First-principles data

* clean (100)-oriented TiN surface, reaction Mo(PhEt)2 → C16H19Mo* + H* (by C-H scission, on the surface's metal atoms; Mo(PhEt)2 = bis(ethylbenzene)molybdenum) at a full inhibitor layer of butylphosphonic acid (bound by BuPO3H2 → PC4H10O3* + ½ H2; 5.6 per nm²), less one molecule per cell,, 1.78 nm² supercell: rev-vdW-DF2//r2SCAN+rVV10 (remark: not checked against measurements; from a constrained structure, not a true saddle) E_TS relative to the separated reactants 3.18 eV, ΔE_TS = E_TS(with inhibitor) − E_TS(without inhibitor), best site on each surface 2.99 eV
* clean W(110) surface, reaction HfCp(NMe2)3 → C11H22HfN3* + H* (by C-H scission; HfCp(NMe2)3 = (cyclopentadienyl)tris(dimethylamido)hafnium) at a full inhibitor layer of HCOOH (bound by HCOOH → CHO2* + ½ H2; 7.4 per nm²), 1.48 nm² supercell: optB88-vdW//r2SCAN+rVV10 (remark: not checked against measurements; the inhibitors move aside, over an unknown barrier) E_TS relative to the separated reactants 0.25 eV, ΔE‡ (from the adsorbed state) 1.24 eV, ΔE_TS = E_TS(with inhibitor) − E_TS(without inhibitor), best site on each surface 2.77 eV, ΔE_r for forming the adsorbed products from the non-interacting reactants -0.27 eV